rhombohedral MoRe₃S₄Te₄ in R3m, neutral Re interstitial (Reᵢ), supercell size: 48 atoms, reference: pure elements | SCAN (remark: doubtful: it includes the strain energy of another functional's geometry) | energy of formation 3.22 eV
Nb4W2Ta3Mo in Amm2 | DFT-PBE | DOS near EF (about ±0.4 eV) 0.950 states/eV per atom | ΔH_mix relative to Nb₂WMo₂ (Fmm2) and Nb₂WTa₂ (Fmm2) -23.14 meV per atom
trigonal Ge₂PbC₃ in P3m1, neutral Pb-on-Ge antisite (Pb_Ge) (site 2 of 2), supercell size: 24 atoms, reference: pure elements | DFT-PBEsol | energy of formation 1.78 eV
cubic TbN (terbium(III) nitride) in Fm3̄m, (001) facet, 4.9 Å thin film | DFT-PBE | work function Φ 1.91 eV
c-boron nitride (110) surface, 5.1 Å thin film | LAK (remark: doubtful: it includes the strain energy of another functional's geometry) | surface energy 2.75 J/m2
orthorhombic ordered Hf₀.₇₅Zr₀.₂₅O₂ in Pmm2, Cl-for-O substitution (Cl_O) (site 6 of 6), sublattice concentration 1/16 | DFT-PBE | average distance from the dopant site to its 2 nearest neighbors 2.678 Å | ΔV/V (per-atom volumes) 7.206 %
trigonal GaAl₂PAs₂ in P3m1, Ge-for-As substitution (Ge_As) (next to 4 Al), sublattice concentration 1/8 | DFT-PBEsol | lattice constant a 3.949 Å | c lattice constant 9.798 Å | average distance from the dopant site to its 4 nearest neighbors 2.450 Å | ΔV/V (per-atom volumes) 0.316 %
trigonal CrFe₂ (101̄0) surface in P3̄m1, 13.7 Å thin film | DFT-PBEsol | surface energy 3.32 J/m2
trigonal K₂Sn₂AsSb (112̄0) surface in P3m1, 6.5 Å thin film | PBE0@PBE | E_vac − E_CBM 2.47 eV
GeSiO4 in Pmn21 | DFT-PBEsol | average high-frequency dielectric constant 3.879 | long-wavelength refractive index n∞ averaged over polarisation directions 1.970
orthorhombic CoNiB₂ (010) surface in Amm2, 7.2 Å thin film | DFT-PBEsol | DOS near EF (about ±0.2 eV) 0.593 states/eV per atom
orthorhombic ordered Mg₀.₇₅Cd₀.₂₅F₂ in Pmmm | HSE03 | calculated largest energy gap near the Fermi level 6.810 eV | calculated HOMO-LUMO gap 6.810 eV